Computed values

transition-state theory on r2SCAN+rVV10 run on hydrogen-terminated silicon (110) with one Si-H bond per top-layer atom, etch step (*Si)(*SiH)SiF2 + HCl(g) → (*SiH)SiClF2 + *SiH (HCl breaking the Si-Si back bond; once the site has reacted with 1 HF), supercell cross-section 1.25 nm² (remark: this method missed its lab check on barriers) finished: log₁₀[r(1 Torr, 25 °C)/s⁻¹] for reaction from the gas phase (r per free site) = -23.9, log₁₀[r(1 Torr, 250 °C)/s⁻¹] for reaction from the gas phase (r per free site) = -12.4, log₁₀[r(1 Torr, 600 °C)/s⁻¹] for reaction from the gas phase (r per free site) = -6.2, log10 of the rate constant in s⁻¹ for reaction from the adsorbed state at 25 °C = -18.2, log10 of the rate constant in s⁻¹ for reaction from the adsorbed state at 250 °C = -5.4